Simulation summary

[PBEsol] (001) face of silicon after addition of 1 Br, 1 P and 1 Si (structure no. 136554): energy from the start = -1.17 eV
[PBEsol] HfO2: polar orthorhombic HfO2 with 2 H added, in charge state +2, structure 47927f: energy from the start = -0.69 eV